Simulation summary

formula & system & theory & remark & E$_{ads}$ of the reactant (negative if bound) [eV] \\
\hline
chlorine-passivated Si(100)-2×1 surface with one chlorine atom on each dimer atom & etch step (*Si)2(*SiCl)SiCl + HCl(g) → (*Si)2SiCl2 + *SiHCl (HCl breaking the Si-Si dimer bond; doped with P; P in place of a subsurface Si, two bonds from the site), computational cell spanning 1.18 nm² in the surface plane & rev-vdW-DF2//r2SCAN+rVV10 & not checked against measurements; a state is metallic, and so sensitive to the k-mesh & -0.14 \\